Calculated properties

Q: What does rev-vdW-DF2 give for solid Co(C14H24N2)(C5H5) (C14H24N2 has SMILES C(C=NC1CCCCC1)=NC1CCCCC1) (molecular crystal, space group P-1, 2 formula units per primitive cell) (remark: this method missed its lab check on differences between like compounds; melting and decomposition are ignored; this method overstates metal-organics' vapor pressures, on average over tenfold; this functional's sublimation energies depend on the pseudopotentials)?
A: The log10 of the vapor pressure in Pa (25 °C) is -6.3, the log10 of the vapor pressure in Pa (150 °C) is 0.6, the log10 of the vapor pressure in Pa (200 °C) is 2.4, the log10 of the vapor pressure in Pa (250 °C) is 3.7 and the sublimation temperature at a vapor pressure of 1 Torr is 466 K.

Task: estimate the r2SCAN+rVV10 result for the reaction RuO4 → RuO3* + O* (dissociative adsorption) on unpassivated Cu(111) surface (0.88 nm² cell).
Answer: zero-point correction to the adsorption energy before reaction -0.02 eV

Task: estimate the DFT-r2SCAN result for a periodically ordered alloy containing 1 Al_Ga per 8 Ga lattice sites in gallium(III) nitride (P63mc, No. 186) (wurtzite structure, neutral Ga7AlN8 cell of symmetry P3m1, in shear on (10-10) along [-12-10], other stresses relaxed).
Answer: distance between the Ga-N neighbours that the load stretches most (at 17.5% shear strain) 2.000 Å, distance between the Ga-N neighbours that the load stretches most (at 21% shear strain) 2.011 Å, distance between the Ga-N neighbours that the load stretches most (at 24.5% shear strain) 2.021 Å, distance between the Ga-N neighbours that the load stretches most (at 28% shear strain) 2.029 Å and distance between the Ga-N neighbours that the load stretches most (at 31.5% shear strain) 2.037 Å

Q: What does PBE0-D3(BJ)/SMD//B3LYP-D4 give for HF2⁻ attack on a Si(OH)3-OSiH3 cluster representing SiO2 with Si–O bond rupture in aqueous medium (3 further explicit waters, etchant at 1 mol/L, associative path) (remark: this method missed its lab check)?
A: The Gibbs energy of the reactant complex relative to the separated reactants (25 °C) is 10.7 kJ/mol, the Gibbs energy of the first transition state relative to the separated reactants (Si-F forms and H transfer, 25 °C) is 47.8 kJ/mol, the Gibbs energy of the intermediate relative to the separated reactants (adduct, 25 °C) is 35.2 kJ/mol, the Gibbs energy of the second transition state relative to the separated reactants (Si-O breaks and H transfer, 25 °C) is 46.1 kJ/mol and the Gibbs energy of the product complex relative to the separated reactants (25 °C) is 2.3 kJ/mol.

Q: What does DFT-r2SCAN give for Al substituting for Co at the coincidence interface of Si-terminated CoSi2(111) with Ti(0001) (substituting on the most compressed Co site, one solute atom per 0.86 nm², matched at 7:12 surface cells, rotated by 10.9°, Ti strained by -2.2% and -2.2%) (remark: not checked against measurements; an idealized interface, with no sites tried inside the Ti; the partner has distorted; the host has moments that may be an artifact; the interface was relaxed in a higher electronic state)?
A: The segregation energy from a substitutional site in bulk CoSi2 (negative if bound) is 0.41 eV.

Task: estimate the CCSD(T)//ωB97X-D3(BJ) result for the gas-phase dissociative electron attachment e⁻ + SnHMe → SnMe + H⁻ (remark: not checked against measurements).
Answer: thermochemical threshold energy at 0 K 1.88 eV

Task: estimate the r2SCAN+rVV10//rev-vdW-DF2 result for HCN(ads) on Rh(211) (remark: the same calculation in rev-vdW-DF2 missed its lab check on binding energies; the slab's lower magnetic state isn't used).
Answer: harmonic free energy of adsorption at 10 Pa (200 °C) -1.29 eV, harmonic free energy of adsorption at 10 Pa (300 °C) -1.03 eV and harmonic free energy of adsorption at 10 Pa (400 °C) -0.77 eV

Task: estimate the DFT-HSE06 result for a Si dangling bond (backed by three N) with added OH near the interface of Si3N4 on the polar faces of GaN (1.0 Å into the amorphous Si3N4 from interface 2, the N face, (000-1), of GaN against Si3N4) (remark: one site in one model; the site was built around H, so may be tight; a lower structure may be missing; not checked against measurements).
Answer: binding energy (positive if bound) relative to a free OH radical (charge 0 before and after) 5.55 eV, binding energy (positive if bound) relative to a free OH radical (Fermi level at the VBM of GaN) 2.49 eV, binding energy (positive if bound) relative to a free OH radical (Fermi level at mid-gap of GaN) 4.09 eV and binding energy (positive if bound) relative to a free OH radical (Fermi level at the CBM of GaN) 5.55 eV

Q: What does RPBE on rescaled rev-vdW-DF2 geometries give for a single Nb dopant replacing a host atom 4.4 Å under the Mo(110) surface (remark: the same calculation in rev-vdW-DF2 missed its lab check on pure metals)?
A: The substitution energy (Nb taken from solid Nb, Mo returned to solid Mo) is -0.39 eV.

Task: estimate the RPBE//r2SCAN+rVV10 result for the reaction Cu(OCH3)2* → Cu vacancy + Cu(OCH3)2(g) at a top Cu atom (originally bonded to 4 Cl) on CuCl2(001) (1.67 nm² cell) (remark: not checked against measurements; a lower magnetic state may exist; a state may be metastable; its electronic state is in doubt).
Answer: desorption energy of the etch product 1.71 eV

Q: What does harmonic transition-state theory on optB88-vdW//rev-vdW-DF2 give for the reaction Si3H8* + Cl* → SiH3SiH2SiH2* + HCl* on Ni/Si-terminated NiSi(010) (axes b < a < c) (remark: the same calculation in rev-vdW-DF2 missed its lab check on barriers; an adsorbate has partly split)?
A: The log10 of the forward rate constant in s⁻¹ (200 °C, per site at unit coverages) is -1.0, the log10 of the forward rate constant in s⁻¹ (300 °C, per site at unit coverages) is 1.3 and the log10 of the forward rate constant in s⁻¹ (400 °C, per site at unit coverages) is 3.0.

Task: estimate the LAK on r2SCAN geometries result for an O atom (bonded to 2 In and 2 Zn; 2.77 Å from the defect) at interstitial H (charge +1; as a hydroxyl; nearest metals Zn at 2.6 Å, Zn at 2.6 Å, In at 2.6 Å, Zn at 2.8 Å and Zn at 2.8 Å) in amorphous oxide with a metal composition of In:Ga:Zn = 5:1:6 (remark: such values missed their lab check; a learned potential made the glass; includes a lasting rearrangement of the glass).
Answer: quadrupole coupling C_Q of ¹⁷O -1.91 MHz

Q: What does binary-encounter-Bethe (BEB) theory on Hartree-Fock orbitals with an ωB97M-V threshold give for gaseous CF4 (name: carbon tetrafluoride) (remark: its ionization threshold is unsure)?
A: The peak total electron-impact ionization cross section is 5.37 Å².

Q: What does optB88-vdW//rev-vdW-DF2 give for Al(CH3)Cl2 adsorbed on the Al/Ir-terminated IrAl(110) surface (remark: the same calculation in rev-vdW-DF2 missed its lab check on binding energies)?
A: The harmonic free energy of adsorption at 10 Pa (200 °C) is -0.61 eV, the harmonic free energy of adsorption at 10 Pa (300 °C) is -0.34 eV and the harmonic free energy of adsorption at 10 Pa (400 °C) is -0.08 eV.

Task: estimate the LAK ΔSCF on r2SCAN geometries result for an O atom (of a hydroxyl; neighbours In at 2.18 Å (which has 3 O), In at 2.38 Å (6 O), In at 2.42 Å (5 O); H at 0.969 Å; 0.97 Å from the defect) at interstitial H (charge -1; as a hydroxyl; nearest metals Ga at 2.6 Å, In at 2.7 Å, In at 2.7 Å, In at 2.9 Å and Zn at 3.0 Å) in low-density a-InGaZnO4 (ρ = 5.24 g/cm³) (remark: a learned potential made the glass; metals trap two of the electrons, and in HSE06 such forms are almost never as stable as charge +1; includes a lasting rearrangement of the glass; without the cell's charged background, about 0.2 eV higher per unit of positive charge).
Answer: core-level O 1s binding-energy shift (relative to its element's mean in the defect-free film) 1.13 eV

Task: estimate the PBE0-D3(BJ)//ωB97X-D3(BJ) result for the gas-phase dissociative ionization e⁻ + HfCl(OMe)3 → HfCl(OMe)2 + OCH3⁺ (rearranged) + 2 e⁻ (remark: not checked against measurements).
Answer: thermochemical threshold energy at 0 K 12.32 eV

Q: What does ωB97M-V without VV10//ωB97X-D3(BJ) give for gaseous GeH3(OMe) (name: methoxygermane) (remark: not checked against measurements)?
A: The mean static electronic polarizability is 7.38 Å³.

Q: What does a collision-limit estimate on r2SCAN-D4//PBE0-D3(BJ) give for the gas-phase reaction Zr(MeCp)(OMe)3 → Zr(MeCp)(OMe)2 + OMe (remark: not checked against measurements)?
A: The log10 of an upper bound on the high-pressure rate constant in s⁻¹ (200 °C) is -27.1, the log10 of an upper bound on the high-pressure rate constant in s⁻¹ (300 °C) is -18.9 and the log10 of an upper bound on the high-pressure rate constant in s⁻¹ (400 °C) is -13.2.

Q: What does r2SCAN+rVV10//rev-vdW-DF2 give for the breakup of surface-bound CH3N into surface-bound CH3 and N fragments on (10-11)-oriented, N-terminated epsilon-phase TaN (remark: the same calculation in rev-vdW-DF2 missed its lab check)?
A: The activation barrier from the adsorbed reactant is 1.61 eV.

Task: estimate the r2SCAN-D4/SMD//B3LYP-D4 result for the aqueous-phase reaction of In(OH)2(OInF(OH)(H2O))(H2O) with HF to give InF2(OH)(H2O) and In(OH)3(H2O) (undissociated molecules at 1 mol/L in pure water, no explicit solvent) (remark: checked against only a few measurements; the continuum hydrates HF too weakly).
Answer: Gibbs energy of reaction at 25 °C 3.9 kJ/mol

Task: estimate the optB88-vdW//r2SCAN+rVV10 result for the reaction RuO4 → RuO4* (in which the surface's Si-N bond parts) at a full inhibitor layer of octylphosphonic acid (bound by OctPO3H2 + NH2* → PC8H18O3* + NH3; 4.3 per nm²) on a-Si3N4 with 4.3 NH2/nm² and 4.3 NH/nm² (1.16 nm² cell) (remark: not checked against measurements; from a constrained structure, not a true saddle; its edge-sharing tetrahedra may be unusually reactive; one patch of a glass that a learned potential made; the slab has a lower form).
Answer: transition-state energy (relative to the separated reactants) 5.01 eV, activation barrier (from the adsorbed state) 5.49 eV and shift of the transition-state energy by the inhibitor (inhibited less uninhibited surface, each at its best site) 4.82 eV

Task: estimate the r2SCAN on r2SCAN+rVV10 geometries result for a Ta atom (in C6H21HfN3O4Ta; bonded to 4 O, and to 2 O of the surface) of the adsorbed product of the step Ta-O-H* + Hf(NMe2)4 → Ta-O-Hf(NMe2)3* + HNMe2 (earlier: TaCl5 binds at O-H and loses Cl as HCl, then H2O replaces the grafted group's Cl with OH, releasing HCl (four times)) on OH-terminated α-cristobalite SiO2(101) bearing 4.9 single Si–OH groups per square nanometer (coverage 0.61 per nm²) (remark: the product may have lower forms; less sure, as electrons probably drifted into a level that the hole pulls down).
Answer: Bader charge of Ta (with the core hole, counting its charge) 2.81 e and adsorbate's gain of Bader electrons with the core hole (which overstates the charge transfer) 0.28

Q: What does r2SCAN+rVV10 give for polar orthorhombic HfO2 (space group Pca2_1) with 6.25% of the cations replaced by Y and 6.25% by Nb ((001) film at -2% biaxial strain, one quasi-random Hf28Y2Nb2O64 cell) (remark: not checked against measurements)?
A: The lattice constant a is 5.135 Å, the lattice constant b is 4.930 Å and the lattice constant c is 5.125 Å.

Q: What does LAK on r2SCAN geometries give for an O atom (bonded to 1 Ga and 2 Zn; 2.52 Å from the defect) at interstitial H (charge -1; as H on metal; nearest metals Zn at 1.6 Å, Zn at 1.7 Å, Ga at 2.3 Å, Zn at 2.9 Å and Zn at 3.0 Å) in amorphous oxide with a metal composition of In:Ga:Zn = 1:3:6 (remark: such values missed their lab check; a learned potential made the glass; usually not the lowest form at this charge)?
A: The quadrupole coupling C_Q of ¹⁷O is 4.62 MHz.